Calculated properties

Formula; Case; Method; Remark; Result
α-cristobalite SiO2(101) with 4.9 single silanols per nm²; etch step (*O)3Si(CH3) + H(g) → (*O)3Si(CH2•) + H2(g) (H• taking H), 1.63 nm² cell; HSE06-D3(BJ)//r2SCAN+rVV10; -; "calculated gap of the thin slab with its surface states (before the step) 7.57 eV; highest occupied level of the slab (before the step, relative to vacuum) -8.83 eV; lowest unoccupied level of the slab (before the step, relative to vacuum) -1.27 eV; calculated gap of the thin slab with its surface states (at the transition state) 3.22 eV; calculated gap of the thin slab with its surface states (after the step, with any gaseous product gone) 4.03 eV; highest occupied level of the slab (after the step, with any gaseous product gone, relative to vacuum) -6.95 eV"
m-ZrO₂; Si-for-Zr substitution (SiZr), overall spin moment 1 μB when the defect charge is +1, 0 μB when it is 0, metastable arrangement when it is +1; HISS; "the host also self-traps holes; such values missed their lab check"; vertical photoionization energy (hole release from charge +1) 2.81 eV